Calculations on Sr2TiRuO6 (I4/m) (at 5 GPa) with hybrid DFT (HSE06) yield a largest atomic spin magnetic moment of 1.487 μ_B.
Calculations on ZB gallium monoarsenide with DFT (r2SCAN) yield a κl,avg (300 K) of 43.69 W/m·K and an orientation-averaged phonon thermal conductivity at 300 K for isotopically pure material of 44.84 W/m·K. When it is measured, the thermal conductivity is 0.46 W/(cm K) (high resistivity).
With DFT (PBEsol), we obtain for trigonal Cd5MgS4Se2 (P-3m1) a second-order elastic constant C44 of 39.25 GPa, a Hill-averaged Poisson ratio of 0.298, an aggregate compressional wave velocity VP of 4.607 km/s, a shear sound speed (polycrystalline) of 2.471 km/s and a θD from the mean sound velocity of 301.8 K.
Calculations on cubic Ag2Sb (Fm-3m) with SevenNet-l3i5 (machine-learned potential) yield a lowest zone-centre optic mode frequency (negative when imaginary) of 67.35 cm-1.